DFT results

monoclinic (P21/c) HfO2 with Al on 12.5% of the cation sites and W on 6.25% of the cation sites, stress-free, one quasi-random Hf26Al4W2O64 cell
functional: HSE06 on r²SCAN+rVV10 geometries
remark: not checked against measurements
E − E_Pca2_1: -84.7 meV per formula unit

SiO2 on Si3N4, Si atom (bonded to 1 O at 1.65 Å and 3 N at 1.72 to 1.76 Å; 3.0 Å from the defect's centre; 1.8 Å into the amorphous Si3N4 from the interface) at an N dangling bond (backed by two Si) with Se in place of the N (charge 0; 4.2 Å into the amorphous Si3N4 from the interface) in a stack
functional: HSE06 ΔSCF
remark: atoms' shifts narrowly missed their lab check; one small model of the interface; the frozen core made Si's shifts 12% too large in test molecules
Si 2p core-level shift with respect to the mean binding energy in the interior of a-Si$_3$N$_4$ without the defect: 0.37 eV